When Ag48PbS23 (Amm2, No. 38) is calculated with r2SCANh, the magnetic moment per atom is 0.00 μB/atom.
When Ca3Ag2Ga9 (Immm, No. 71) is calculated with DFT-r2SCAN, the magnetic moment per atom is 0.00 μB/atom.
We ran r2SCAN+rVV10 on TbEr3Br6 (P2/m, No. 10) (remark: 4f moments left out) and found that its magnetic moment per atom is 0.00 μB/atom.
We ran r2SCAN+rVV10 on Ta35AgTe5Se5 (I4, No. 79) and found that its magnetic moment per atom is 0.00 μB/atom.
We ran r2SCAN+rVV10 on RbBa3Hf3O8F3 (P4/nmm) and found that its magnetic moment per atom is 0.00 μB/atom.
We ran r2SCAN+U on spinel ZFO (Fd-3m, No. 227) and found that its magnetic moment per atom is 0.00 μB/atom.
We ran DFT-HSE06 on Y3AlO6 (Pnma, No. 62) and found that its magnetic moment per atom is 0.00 μB/atom.
When Cs10Mg7Zn3As10 (Pmm2) is calculated with r2SCAN+rVV10, the magnetic moment per atom is 0.00 μB/atom.
When CaPb3 (Pm-3m, No. 221) is calculated with DFT-r2SCAN, the magnetic moment per atom is 0.00 μB/atom.
We ran r2SCAN+U+rVV10 on ZnMo2F12 (R-3, No. 148) (remark: the magnetic order is undecided) and found that its magnetic moment per atom is 0.13 μB/atom.
We ran DFT-r2SCAN on Sr2La2Cu3O10 (I4/mmm, No. 139) and found that its magnetic moment per atom is 0.00 μB/atom.
When Hf2N2Te (Immm, No. 71) is calculated with DFT-HSE06, the magnetic moment per atom is 0.00 μB/atom.
We ran DFT-r2SCAN on PrFeB4 (Pbam) (remark: 4f moments left out) and found that its magnetic moment per atom is 0.33 μB/atom.
We ran DFT-r2SCAN on TaWMo (I4mm, No. 107) and found that its magnetic moment per atom is 0.00 μB/atom.
When Li4ZnTeO6 (C2/c) is calculated with DFT-HSE06, the magnetic moment per atom is 0.00 μB/atom.
When Y2Hf3 (Cmcm, No. 63) is calculated with DFT-r2SCAN, the magnetic moment per atom is 0.00 μB/atom.